gas-phase dissociative electron attachment e⁻ + GeMe3Cl → GeMe2Cl⁻ + CH3; ωB97M-V//ωB97X-D3(BJ) (remark: not checked against measurements); thermochemical threshold at 0 K: 1.36 eV
the gas-phase dissociative electron attachment e⁻ + GeMe2F2 → GeMeF2 + CH3⁻; r²SCAN-D4//ωB97X-D3(BJ) (remark: not checked against measurements); thermochemical threshold at 0 K: 3.35 eV
dissociative ionization of gas-phase IrH2Cl2 by electron impact to give IrH2Cl⁺ + Cl + 2e⁻; PBE0-D3(BJ)//ωB97X-D3(BJ) (remark: not checked against measurements); thermochemical threshold at 0 K: 12.54 eV
gas-phase negative ion formation via e⁻ + MnO(OH)2 → Mn(OH)2 + O⁻; r²SCAN-D4//ωB97X-D3(BJ) (remark: not checked against measurements; the double hybrid and the other functionals disagree); thermochemical threshold at 0 K: 2.48 eV
I⁻ formation via the gas-phase ion-pair process MnI + e → I⁻ + Mn⁺ + e; ωB97M-V//ωB97X-D3(BJ) (remark: not checked against measurements); thermochemical threshold at 0 K: 6.60 eV
gas-phase dissociative ionization e⁻ + ZrCl4(NCMe) → ZrCl4⁺ + MeCN + 2 e⁻, NCMe: acetonitrile; ωB97M-V//ωB97X-D3(BJ) (remark: not checked against measurements); thermochemical threshold at 0 K: 12.02 eV
gas-phase dissociative electron attachment e⁻ + Ti(OiPr)3 → Ti(OiPr)2⁻ + OiPr; r²SCAN-D4//ωB97X-D3(BJ) (remark: not checked against measurements); thermochemical threshold at 0 K: 4.31 eV
free-electron attachment to vapor-phase InH3(OH2) releasing one hydrogen atom and leaving InH2(OH2)⁻ as a loosely bound adduct of its fragments; B2GP-PLYP-D3(BJ)//ωB97X-D3(BJ) (remark: not checked against measurements); thermochemical threshold at 0 K: 1.53 eV